Calculated properties

We ran rigid-ion Morse (force field) on TiSi2O6 (C2) (-1.5% biaxial strain in the (001) plane) and found that its energy relative to the unstrained cell is 1.367 meV/atom and its mean in-plane stress, positive in tension is -1.067 GPa.